DFT results

| Formula | Case | Method | Remark | Δμ_spin of the ferromagnetic slab (coated − uncoated) [μB per molecule] |
|---|---|---|---|---|
| pristine (0001) facet of Co | ordered monolayer of the carboxylic acid C12H24O3 (R-COOH → RCOO* + ½ H2, R = 11-hydroxyundecyl), areal density 4.76 nm⁻², 1-molecule supercell | optB88-vdW on rev-vdW-DF2 geometries | not checked against measurements; uncertain by about 0.2 μB | -0.1 |